First-principles data

Within DFT (r2SCAN), Hf4CN3 (space group #166) is found to have a density of 13.47 g/cm³, an energy above competing phases of 39 meV/atom, a cohesive energy of 7.63 eV/atom and a states at Fermi level of 0.24 per eV per atom.
Within Boltzmann equation in PET-MAD, on a structure that the potential relaxed and DFT didn't, Ba4SrV3O12I (space group #147) (temperature: 300) is found to have a mean width of the phonons, as a share of their frequency, at 300 K by the Boltzmann equation in a learned potential of 10.52 %.
Within DFT (r2SCAN), the (0001) surface of InGeAsS (space group R3m) is found to have a surface energy of 0.03 J/m².
(NO)(PF6) (space group #1) was studied in DFT (r2SCAN), where its electronic permittivity by r2SCAN equals 2.26.
Within AMSET (on r2SCAN's bands), Ca2ScIn2GaO8 (space group #12) is found to have a mobility of electrons in the photodiode of 153.2 cm²/(V s) and a mobility of holes in the photodiode of 4.5 cm²/(V s).
As measured, LiLuF4 (scheelite, I41/a) has a density of 6.19 g/cm³ (single crystal). Within DFT (r2SCAN), LiLuF4 (space group Pbcn) is found to have a density of 4.14 g/cm³ and a cohesive energy of 5.44 eV/atom.
the Zn3WN4(110) surface (space group #215) was studied in DFT (r2SCAN), where its surface energy equals 1.74 J/m².
Experimentally, Al7O3N5 (21R, R-3m) has a density of 3.31 g/cm³ (calculated from lattice parameters). Within DFT (r2SCAN), Al7O3N5 (space group R3m) is found to have a density of 3.41 g/cm³, an energy above competing phases of 84 meV/atom and a cohesive energy of 5.95 eV/atom.